| compound | symmetry | case | functional | remark | isotropic component of the aluminum-27 hyperfine interaction [MHz] | ²⁷Al dipolar hyperfine coupling b (A∥ = a_iso + 2b) [MHz] |
|---|---|---|---|---|---|---|
| wurtzite AlN | P63mc | interstitial N next to interstitial N, charge -1, spin 1/2, about C1 symmetry, nucleus: Al with 4 N at 1.80 to 1.86 Å, 2.58 Å from the atom with the most spin | DD-PBE0 on HSE06 geometries | the isotropic part lacks core polarization | 27.7 | 2.87 |
| α-aluminum(III) oxide | R-3c | Ge–Ca defect pair (GeAl–CaAl), charge +1, spin 1/2, about C1 symmetry, nucleus: Al with 6 O at 1.80 to 2.18 Å, 2.18 Å from the atom with the most spin | DD-PBE0 on HSE06 geometries | the isotropic part lacks core polarization | -26.0 | 0.56 |